Computed values

## Ta$_{2}$W$_{3}$N$_{5}$ (Amm2, orthorhombic), -1% biaxial strain in the (001) plane
r²SCAN results
longest N bond length in the first coordination shell: 2.229 Å
perpendicular strain ε$_{⊥}$ along the (001) normal: 0.653 %

## ordered Al$_{0.5}$In$_{0.5}$Se (R3m, rhombohedral)
HSE results
theoretical VBM–CBM gap: 0.2 eV

## In$_{4}$Hf$_{2}$GeO$_{12}$ (P1, triclinic)
GGA-PBEsol results
electron band mass: 0.28 mₑ

## La$_{2}$Ir$_{4}$Si$_{4}$ON (P4/mmm, tetragonal)
GGA-PBEsol results
cell volume per atom: 16 Å3/atom

## BaVCoP2 (I-4m2)
MS-B86bl results
N(E) within ~0.2 eV of E$_{F}$: 0.681 states/eV per atom
spin polarization near the Fermi level: -12.02 %
largest single-site spin moment (m$_{max}$): 1.199 μ_B

## ordered HgTe$_{0.5}$S$_{0.5}$ (P1, triclinic), +3.6% uniaxial strain along [100], other dimensions held
HSE results
theoretical VBM–CBM gap: 1.4 eV

## ScP (P6$_{3}$/mmc, hexagonal), started as wurtzite
r²SCAN results
N(E) within ~0.2 eV of E$_{F}$: 0.051 states/eV per atom
energy per atom referenced to the NiAs-type structure: 112.8 meV per atom

## Ge$_{2}$SnS$_{2}$Te (P3m1, trigonal)
r²SCAN results
ΔE$_{f}$: -0.2 eV atom⁻¹